Simulation summary

At the r2SCAN+rVV10 level, Lu5TlSe8 in C2/m, No. 12 shows a density ρ of 7.37 g/cm³, an energy above the convex hull of competing phases of 38 meV per atom and a cohesive energy Ec of 5.25 eV/atom.